Calculated properties

r2SCAN predicts that SnSi3O8 [Fmm2] has a computed minimum direct energy gap of 4.249 eV. LDA predicts that hafnium molybdenum nitride (Hf₃MoN₄) [Pmn2₁, #31] ([001] axis strained uniaxially by +1.6%) has an atomic volume of 11.1 Å^3/atom.